crystal; symmetry; case; functional; N(E_F) [states/(eV atom)]
Ta; Im-3m; randomly distributed substitutional Br on Ta sites, N_defects/N_sites = 6.0/100; PBEsol; 1.1